DFT results

low-density amorphous structure of InGaZnO4 at 4.75 grams per cubic centimetre, O atom (bonded to 3 In; 3.19 Å from the defect) at interstitial H (charge -1; as H on metal; nearest metals Zn at 1.7 Å, In at 2.2 Å, In at 2.2 Å, Ga at 2.9 Å and In at 3.3 Å) by r2SCAN (remark: such values missed their lab check; a learned potential made the glass; usually not the lowest form at this charge; includes a lasting rearrangement of the glass) → quadrupole coupling C_Q of ¹⁷O 4.19 MHz, field-gradient asymmetry η 0.63